First-principles data

compound	space group	method	remark	result
grossular (Ca<sub>3</sub>Al<sub>2</sub>Si<sub>3</sub>O<sub>12</sub>)	-	DFT (r2SCAN)	-	theoretical E<sub>gap</sub> 5.87 eV
Y5S7	C2/m	DFT (r2SCAN)	-	electron–phonon mass-enhancement parameter λ 0.25; percentage of the electron-phonon coupling constant λ from the three lowest branches 8 %; SC transition temperature (Tc) 0.00 K; T<sub>c</sub> (anisotropic) 0.00 K; electronic specific heat coefficient γ including electron-phonon enhancement 4.2 mJ/(K² mol of formula units); electronic density of states N(E<sub>F</sub>) for both spin directions 0.12 per eV per atom
rhombohedral Mg<sub>2</sub>ScCr<sub>3</sub>S<sub>8</sub>	#166	DFT (r2SCAN)	without LO-TO splitting	maximum zone-center phonon frequency (no LO-TO splitting) 382 cm-1
tetragonal AlTiNbO<sub>6</sub>	#102	DFT (r2SCAN)	-	NLO coefficient d<sub>powder</sub> 2.33 pm/V; largest nonlinear optical coefficient d with fundamental and second harmonic polarised in the same direction 4.48 pm/V; nonlinear optical Miller delta δ<sub>M</sub> 0.024 pm/V